## β-gallia [C2/m], vanadium dopant on a gallium site, on the Ga site with 6 O neighbours at a mean 2.00 Å, net spin 1 μB at charge +1 and 2 μB at charge 0
r2SCAN meta-GGA results
remark: this method missed its lab check
transition level ε(0/1+) measured from the VBM: 1.88 eV
donor ionization energy (0/1+): 1.14 eV

## IGZO [P2/m], nitrogen–vacancy complex (N(O)–V(Zn)), with its cations ordered, on the O site with 2 Ga + 2 Zn neighbours at a mean 1.99 Å, net spin 1 μB at charge +2 and 2 μB at charge +1, in a metastable form at charge +2
HSE06 hybrid DFT results
remark: the same atoms are lower as another defect
transition level ε(1+/2+) measured from the VBM: 1.27 eV
transition level ε(1+/2+) measured down from the CBM: 1.75 eV

## zircon-type hafnium orthosilicate, lead dopant on a silicon site (Pb(Si))
DD-RSH-CAM results
remark: spin-orbit coupling matters here, and is left out
transition level ε(2−/0) measured from the VBM: 5.58 eV
transition level ε(2−/0) measured down from the CBM: 3.31 eV

## CuAu-I GaAlAs2, Br on As's site, an ordered alloy
DD-RSH-CAM results
remark: a charge may not be stable
transition level ε(1+/2+) measured from the VBM: 1.51 eV
transition level ε(1+/2+) measured down from the CBM: 0.50 eV
transition level ε(0/1+) measured from the VBM: 1.51 eV
donor ionization energy (0/1+): 0.50 eV
transition level ε(2−/0) measured from the VBM: 1.99 eV
transition level ε(2−/0) measured down from the CBM: 0.03 eV

## zircon-type ZrSiO4, phosphorus–vacancy complex (P(Si)–V(Si)), in its lowest form at each charge
DD-r2SCAN results
remark: not checked against measurements
transition level ε(3−/0) measured from the VBM: 3.26 eV
pressure coefficient of the (0/-3) charge transition level with respect to the valence band edge: 14 meV/GPa
pressure coefficient of EC − ε(0/-3): 13 meV/GPa

## cubic boron arsenide [F-43m], platinum interstitial (Pt(i))
G0W0@r2SCAN + r2SCAN relaxation energies results
remark: a lower state may be missing; spin-orbit coupling matters here, and is left out; less sure for a partly filled d or f shell; not converged with the cell's size; not checked against measurements
transition level ε(0/1+) measured from the VBM: 0.33 eV

## cubic cadmium(II) sulfide [F-43m], platinum dopant on a cadmium site (Pt(Cd))
HSE06 hybrid DFT results
remark: spin-orbit coupling matters here, and is left out; less sure for a partly filled d or f shell
transition level ε(0/1+) measured from the VBM: 0.84 eV
donor ionization energy (0/1+): 1.26 eV
acceptor ionization energy (1−/0): 1.74 eV
transition level ε(1−/0) measured down from the CBM: 0.37 eV

## alpha-quartz SiO2 [P3221], C on Si's site next to F on O's site, net spin 1 μB at charge 0 and 0 μB at charge -1, in a metastable form at charge -1
HISS results
remark: it has rearranged away from the named sites; this method missed its lab check
acceptor ionization energy (1−/0): 7.36 eV
transition level ε(1−/0) measured down from the CBM: 1.61 eV

## alpha-arsenic(III) telluride [C2/m], palladium interstitial (Pd(i))
HSE06 hybrid DFT results
remark: a lower state may be missing; spin-orbit coupling matters here, and is left out; less sure for a partly filled d or f shell; a charge may not be stable; this method missed its lab check
transition level ε(1+/2+) measured from the VBM: 0.08 eV
transition level ε(1+/2+) measured down from the CBM: 0.65 eV
transition level ε(0/1+) measured from the VBM: 0.16 eV
donor ionization energy (0/1+): 0.57 eV

## w-aluminum nitride, sulfur dopant on a nitrogen site (S(N)), net spin 0 μB at charge +1 and 1 μB at charge 0
DD-r2SCAN results
transition level ε(0/1+) measured from the VBM: 5.79 eV
donor ionization energy (0/1+): 0.85 eV

## cubic indium sesquioxide, carbon–hydrogen complex (C(O)–H(i)), net spin 0 μB at charge +3 and 1 μB at charge +2, in a metastable form at charge +3
r2SCAN meta-GGA results
remark: it has rearranged away from the named sites; one charge is never the lowest (negative U); this method missed its lab check
transition level ε(2+/3+) measured from the VBM: 0.52 eV
transition level ε(2+/3+) measured down from the CBM: 1.15 eV

## 4H-silicon carbide, iron dopant on a silicon site (Fe(Si)), on the hexagonal site of Si, net spin 3 μB at charge +1 and 4 μB at charge 0
HSE06 hybrid DFT results
remark: the spin is unsure
transition level ε(0/1+) measured from the VBM: 0.47 eV
donor ionization energy (0/1+): 2.67 eV